Simulation summary

## AuSbAsI in R3m
PET-MAD-S 1.6 (machine-learned potential) results
lowest q = 0 optical phonon frequency ν$_{opt}$ (minus sign if imaginary): 49.09 cm^-1